Simulation summary

Q: What does r²SCAN give for the (011) surface of Nb7B4C4 (space group Immm) (ending in B over B and Nb)?
A: The E_vac − E_F is 3.96 eV.

Task: estimate the r²SCAN result for the (10-11) surface of C14 NbCo2 (space group P63/mmc) (ending in NbCo over Co).
Answer: E_vac − E_F 4.23 eV

Q: What does r²SCAN give for the (10-11) Al2Ti5N3 surface (space group No. 166) (top layer Al, then Ti, Ti, N, N and Ti)?
A: The E_vac − E_F is 3.92 eV.

Task: estimate the r²SCAN result for the (001) CaCo2Si2 surface (space group No. 139) (top layer Si, then 2 Co).
Answer: E_vac − E_F 4.79 eV

Q: What does r²SCAN give for the (001) Cu8O7 surface (space group No. 8) (top layer O, then O and 4 Cu)?
A: The E_vac − E_F is 5.72 eV.

Task: estimate the r²SCAN result for the (0001) Ti2Co3Ga surface (space group No. 164) (top layer a half layer of Co, then Ga).
Answer: E_vac − E_F 4.18 eV

Task: estimate the r²SCAN result for the (111) L21 YAu2In surface (top layer a half layer of In, then Au).
Answer: E_vac − E_F 4.34 eV

Task: estimate the r²SCAN result for the (100) Mg6Ga2N surface (space group No. 225) (top layer Mg2Ga2, then Mg4N).
Answer: E_vac − E_F 3.89 eV

Task: estimate the r²SCAN result for the (101) surface of SrZn11 (space group I41/amd) (ending in Sr over 2 Zn).
Answer: E_vac − E_F 3.20 eV

Q: What does r²SCAN give for the (11-20) La3PdAl3Ge2 surface (space group No. 189) (top layer a half layer of Al, then Al)?
A: The E_vac − E_F is 3.43 eV.

Q: What does r²SCAN give for the (001) surface of ThAu2Ge2 (space group I4/mmm) (ending in half a plane of Au over Ge)?
A: The E_vac − E_F is 4.10 eV.

Task: estimate the r²SCAN result for the (0001) surface of SrAu5 (space group P6/mmm) (ending in 3 Au over SrAu2).
Answer: E_vac − E_F 4.81 eV